Computed values

dicesium disulfide in Immm | r²SCAN+rVV10 | hole mass (along b): 1.3 m_e | hole mass (along c): 1.8 m_e | hole mass (along a): 2.2 m_e
TaPaLi₂O₆ in P2₁/c | r2SCAN | hole mass (along b): 2.5 m_e | hole mass (at 9° from the normal to the ab plane): 2.9 m_e | hole mass (at 9° from a): 4.5 m_e
C₁₂H₈N₆O₂S in C2/c | r²SCAN+rVV10 | hole mass (along b): 5.4 m_e | hole mass (at 15° from c): 5.7 m_e | hole mass (at 15° from the normal to the bc plane): 13 m_e
AgCo3(HPO4)2(PO4) in C2/c | r²SCAN+U | hole mass (at 20° from [10−1]): 7.2 m_e | hole mass (along b): 12 m_e | hole mass (at 15° from [101]): 14 m_e
C₆H₃Ag₂ClO₄S in P2₁/c | r²SCAN+rVV10 | hole mass (at 6° from [10−1]): 5.3 m_e | hole mass (at 20° from the normal to the ab plane): 11 m_e | hole mass (along b): 18 m_e
K2Zn2Si8O19 in C2 | r2SCAN | hole mass (along b): 3.9 m_e
Sr2Ca3P4 in P21/c | r2SCAN | hole mass (at 9° from [10−1]): 0.51 m_e | hole mass (at 14° from [101]): 1.8 m_e | hole mass (along b): 3.1 m_e
GaMgAgF₆ in P-31c | r2SCAN | hole mass (in the ab plane): 7.6 m_e | hole mass (along c): 4.3 m_e
C6H6O6U in Pnnm | r²SCAN+rVV10 | hole mass (along c): 1.6 m_e | hole mass (along a): 39 m_e | hole mass (along b): 40 m_e
In₂CdF₈ in C2/m | r2SCAN | hole mass (at 7° from the normal to the bc plane): 3.5 m_e | hole mass (along b): 7.3 m_e | hole mass (at 7° from c): 13 m_e
C₁₇H₉F₄N in P-1 | r²SCAN+rVV10 | hole mass (along b): 1.7 m_e
K4CaSi3O9 in Ama2 | r2SCAN | hole mass (along a): 10 m_e | hole mass (along b): 36 m_e
BaZn3(CO3)4 in R32 | r2SCAN | hole mass (in the ab plane): 2.7 m_e | hole mass (along c): 8.7 m_e
CuY₂FrS₄ in Cmcm | r2SCAN | hole mass (along a): 1.1 m_e | hole mass (along c): 3.1 m_e | hole mass (along b): 3.7 m_e
RbKN₆ in I422 | r2SCAN | hole mass (in the ab plane): 1.6 m_e | hole mass (along c): 16 m_e
LiBaPuS3 in P21/m | r²SCAN+rVV10 | hole mass (along b): 0.39 m_e | hole mass (along a): 1.4 m_e | hole mass (normal to the ab plane): 21 m_e
C₈H₁₆N₄O₂ in P2₁/c | r²SCAN+rVV10 | hole mass (along c): 4.5 m_e | hole mass (along b): 5.7 m_e | hole mass (normal to the bc plane): 24 m_e
C₁₇H₁₀BrNO₄ in P2₁ | r²SCAN+rVV10 | hole mass (along b): 18 m_e | hole mass (at 11° from [101]): 26 m_e
C₉H₉Cl₃ in P-1 | r²SCAN+rVV10 | hole mass (at 9° from a): 4.4 m_e | hole mass (at 9° from c): 7.0 m_e | hole mass (at 2° from the normal to the ac plane): 30 m_e
C₁₀H₁₄O in Cmc2₁ | r²SCAN+rVV10 | hole mass (along a): 1.7 m_e | hole mass (along c): 3.3 m_e | hole mass (along b): 22 m_e
NaH₄PO₈S in P2₁ | r²SCAN+rVV10 | hole mass (along a): 8.2 m_e | hole mass (along b): 30 m_e
HgBi₄S₇ in Cm | r²SCAN+rVV10 | hole mass (along b): 0.37 m_e | hole mass (at 2° from a): 0.43 m_e | hole mass (at 2° from the normal to the ab plane): 9.2 m_e
FeCaGe₂O₆ in C2/c | r²SCAN+U | hole mass (along c): 8.9 m_e
C₁₂H₁₁ClN₄O in P-1 | r²SCAN+rVV10 | hole mass (at 19° from the normal to the ac plane): 4.2 m_e | hole mass (at 20° from a): 15 m_e